Calculated properties

formula	symmetry	method	remark	hole effective mass mh* harmonically averaged over directions [m_0]
rhombohedral GeSb2SeTe3	#160	rev-vdW-DF2	doubtful: the gap is so narrow that the bands may be inverted	0.253
orthorhombic AlNbO4	#36	DFT (PBE)	doubtful	1.476
rhombohedral HfGeSi4N8	#160	r2SCAN+rVV10	-	0.643
tetragonal Sr4H4BrCl3	#107	DFT (PBE)	doubtful	7.569